Crystal, Case, Theory, Remark, Result
the reaction C2* → 2 C* on Si-terminated PtSi(011) (axes b < a < c), -, rev-vdW-DF2, this method missed its lab check; the surface itself rearranges, activation barrier from the adsorbed reactant 2.69 eV
CH2C(O)CHCCH* → CH2C(O)CHCC* + H* on the Sc/Si-terminated ScSi(010) surface (lattice constants c < a < b), -, RPBE//rev-vdW-DF2, -, activation barrier from the adsorbed reactant 1.09 eV
cleavage of adsorbed cyclo[CH(SiH)CHCHCHCH] into adsorbed cyclopentadienyl and adsorbed SiH on the mixed Ni/Si-terminated NiSi(111) surface, -, rev-vdW-DF2, this method missed its lab check, activation barrier from the adsorbed reactant 0.51 eV
cyclo[CCHCHCHCH](ads) → CHCHCHCHC(ads) on Ir(111), -, rev-vdW-DF2, this method missed its lab check, activation barrier from the adsorbed reactant 0.88 eV
CH2CHC(a) → CHCHC(a) + H(a) on the Al-terminated (001) face of θ-CuAl2, -, r²SCAN+rVV10//rev-vdW-DF2, the same calculation in rev-vdW-DF2 missed its lab check, activation barrier from the adsorbed reactant 1.45 eV
dissociation of adsorbed MoOI3 into adsorbed MoI3 and O on Mo(110), -, r²SCAN+rVV10//rev-vdW-DF2, the same calculation in rev-vdW-DF2 missed its lab check; further bonds break past the saddle, activation barrier from the adsorbed reactant 0.06 eV
CH3CH2CH2CH2(ads) → CH3CH2CH2CH(ads) + H(ads) on hexagonal MoSi2(10-11) (Si termination), -, r²SCAN+rVV10//rev-vdW-DF2, the same calculation in rev-vdW-DF2 missed its lab check, activation barrier from the adsorbed reactant 0.85 eV
the reaction CH3CH* → CH3* + CH* on Al-terminated RuAl(100), -, optB88-vdW//rev-vdW-DF2, the same calculation in rev-vdW-DF2 missed its lab check, activation barrier from the adsorbed reactant 1.59 eV
the reaction CH3C(N)NCH(CH)CH2* → CH3C(N)N* + CH2CHCH* on Al/Co-terminated CoAl(110), -, r²SCAN+rVV10//rev-vdW-DF2, the same calculation in rev-vdW-DF2 missed its lab check; the slab's lower magnetic state isn't used, activation barrier from the adsorbed reactant 0.66 eV
the reaction SiH3N(C(CH3)(NCH3))(CH3)* → Me-amd* + SiH3* on Ru(10-15), "Me-amd: N,N'-dimethylacetamidinate", r²SCAN+rVV10//rev-vdW-DF2, the same calculation in rev-vdW-DF2 missed its lab check; it probably has a faster way to split; further bonds break past the saddle, activation barrier from the adsorbed reactant 0.98 eV; energy of the transition state relative to the gas-phase reactant -4.29 eV
the reaction (CH3)3CNH* → (CH3)3CN* + H* on Si-terminated Mo5Si3(110), -, r²SCAN+rVV10//rev-vdW-DF2, the same calculation in rev-vdW-DF2 missed its lab check, activation barrier from the adsorbed reactant 1.30 eV
"loss of one H atom from adsorbed CH3NCH2 to the N/Ti-terminated TiN(100) surface, leaving CH2NCH2* and H*", -, RPBE//rev-vdW-DF2, -, activation barrier from the adsorbed reactant 1.12 eV; energy of the transition state relative to the gas-phase reactant 0.84 eV
HCN* → CN* + H* on Si-terminated TiSi(210) (b < c < a), -, RPBE//rev-vdW-DF2, -, activation barrier from the adsorbed reactant 1.02 eV; energy of the transition state relative to the gas-phase reactant 0.08 eV
"surface reaction cyclo[C(CH2CH3)(SiH)CHCHCHCH](ads) → cyclo[C(CH2CH3)(Si)CHCHCHCH](ads) + H(ads) on IrSi(011) (Si termination, b < a < c setting)", -, r²SCAN+rVV10//rev-vdW-DF2, the same calculation in rev-vdW-DF2 missed its lab check, activation barrier from the adsorbed reactant 0.38 eV
reaction MoH2Cp2* → MoHCp2* + H* on Si-terminated Mo3Si(110), -, optB88-vdW//rev-vdW-DF2, the same calculation in rev-vdW-DF2 missed its lab check, activation barrier from the adsorbed reactant 0.35 eV; energy of the transition state relative to the gas-phase reactant -1.10 eV
dissociation of adsorbed RhO(acac) into adsorbed RhO and adsorbed acetylacetonate on the (211) surface of Rh, acac: acetylacetonate, rev-vdW-DF2, this method missed its lab check, activation barrier from the adsorbed reactant 0.30 eV
dissociation of adsorbed CH3C(O)O into adsorbed CH3CO and O on Cu(111), -, rev-vdW-DF2, this method missed its lab check, activation barrier from the adsorbed reactant 1.81 eV
SiCl3N(C(CH3)(NCH3))(CH3)* → SiCl2N(C(CH3)(NCH3))(CH3)* + Cl* on the Ru/Si-terminated (110) surface of CsCl-type RuSi, -, optB88-vdW//rev-vdW-DF2, "the same calculation in rev-vdW-DF2 missed its lab check; an adsorbed state has a lower form, perhaps behind a barrier; a lower, chelated state may have been missed", activation barrier from the adsorbed reactant 0.68 eV
the reaction SiClN(CH3)2* → SiN(CH3)2* + Cl* on Co/Si-terminated CoSi(100), -, r²SCAN+rVV10//rev-vdW-DF2, the same calculation in rev-vdW-DF2 missed its lab check; the saddle has no imaginary mode on a rigid slab; an earlier saddle may be higher; the slab's lower magnetic state isn't used, activation barrier from the adsorbed reactant 0.55 eV
the reaction CH2CCH* → CHCCH* + H* on N-terminated ε-TaN(10-11), -, optB88-vdW//rev-vdW-DF2, the same calculation in rev-vdW-DF2 missed its lab check, activation barrier from the adsorbed reactant 1.74 eV
the reaction Ti(CH3CH(CH3)O)3(CH3C(CH3)O)* → Ti(CH3CH(CH3)O)3* + CH3C(CH3)O* on Si-terminated C49-TiSi2(021) (axes a < c < b), -, RPBE//rev-vdW-DF2, "the barrier may be too low, as DFT didn't follow the whole path", activation barrier from the adsorbed reactant 1.71 eV
cleavage of CH2NH* into CH2* and NH* on γ-TiAl(110) terminated by Al, -, r²SCAN+rVV10//rev-vdW-DF2, the same calculation in rev-vdW-DF2 missed its lab check; the slab's lower magnetic state isn't used, activation barrier from the adsorbed reactant 0.70 eV; energy of the transition state relative to the gas-phase reactant -1.07 eV
Si2* ⟶ 2 Si* on Al3Ta(110) with Al termination, -, r²SCAN+rVV10//rev-vdW-DF2, the same calculation in rev-vdW-DF2 missed its lab check, activation barrier from the adsorbed reactant 0.75 eV
reaction Rh(C2H5)* → Rh* + C2H5* on Al/Rh-terminated RhAl(110), -, RPBE//rev-vdW-DF2, -, activation barrier from the adsorbed reactant 1.02 eV
dissociation of adsorbed CCO into adsorbed C2 and O on W(110), -, optB88-vdW//rev-vdW-DF2, the same calculation in rev-vdW-DF2 missed its lab check, activation barrier from the adsorbed reactant 0.58 eV
reaction Al(CH3)3* → Al(CH3)2* + CH3* on Al/Ni-terminated NiAl(110) precovered with 3.7 (Cp) per nm², lateral cell area: 1.64 nm², optB88-vdW//rev-vdW-DF2, "the same calculation in rev-vdW-DF2 missed its lab check on clean surfaces' barriers; it may split as it lands; the barrier may be too high, as the path starts above the reactants' lowest state; the saddle has no imaginary mode on a rigid slab; the saddle is mainly another motion than the bond's breaking", activation barrier from the adsorbed reactant 1.20 eV
dissociation of adsorbed CH3C(CH3)NCCH2 into CH3C(CH2)NCCH2* and H* on Si-terminated NiSi2(111), -, rev-vdW-DF2, this method missed its lab check, activation barrier from the adsorbed reactant 0.78 eV
elementary step MoO(OH)Cl2* → Mo(OH)Cl2* + O* on β-Mo2N(001) (Mo/N termination), -, r²SCAN+rVV10//rev-vdW-DF2, the same calculation in rev-vdW-DF2 missed its lab check; the program warned about an electronic state, activation barrier from the adsorbed reactant 1.74 eV
"loss of one O atom from adsorbed CH3CCHC(CH3)O to the Al/Sc-terminated Al3Sc(111) surface, leaving CH3CCHCCH3* and O*", -, r²SCAN+rVV10//rev-vdW-DF2, the same calculation in rev-vdW-DF2 missed its lab check, activation barrier from the adsorbed reactant 0.58 eV
reaction Al(N(CH3)2)(Cp)* → Al(N(CH3)2)* + (Cp)* on Al-terminated Al3Ti(110), -, optB88-vdW//rev-vdW-DF2, the same calculation in rev-vdW-DF2 missed its lab check; the saddle has no imaginary mode on a rigid slab, activation barrier from the adsorbed reactant 0.93 eV
the reaction CH2CHCH2* → CH2CHCH* + H* on Ni(111), -, rev-vdW-DF2, this method missed its lab check, activation barrier from the adsorbed reactant 0.55 eV
the reaction SiH2I* → SiHI* + H* on Si-terminated tetragonal WSi2(112), -, RPBE//rev-vdW-DF2, -, activation barrier from the adsorbed reactant 0.56 eV